Compound	Symmetry	Theory	Result
rhombohedral ordered CSi$_{0.25}$Ge$_{0.75}$	R3m, rhombohedral	MACE-MPA-0 (machine-learned potential)	volume 13.4 A^3/atom
tetragonal WGeSi	I4mm, tetragonal	GGA-PBEsol	formation energy -0.22 eV/atom
α-Ti	P63/mmc	SCAN	DOS near E$_F$ (about ±0.2 eV) 0.966 states/eV per atom; Fermi velocity averaged over the Fermi surface 2.929 10⁵ m/s
orthorhombic ordered Sn$_{0.6}$Ge$_{0.4}$	Imm2, orthorhombic	HSE06 hybrid DFT	formation energy 0.06 eV/atom